Calculated properties

At the rev-vdW-DF2 level, the band of the antisymmetric N-C stretch of CH3 bonded to N (mixed with the rock of CH3 bonded to N; 3 modes per cell) at the reacting site after the step Zr-O-H* + Hf(NMe2)4 → Zr-O-Hf(NMe2)3* + HNMe2 (earlier: ZrCl4 binds at O-H and loses Cl as HCl, then H2O replaces the grafted group's Cl with OH, releasing HCl (three times)) on (101)-oriented alpha-cristobalite SiO2 with 4.9 Q3 Si-OH surface sites per nm² (cell area 1.6 nm²) (remark: such values missed their lab check in r2SCAN+rVV10; the product may have lower forms) shows an intensity-weighted average harmonic wavenumber of 1129 cm⁻¹.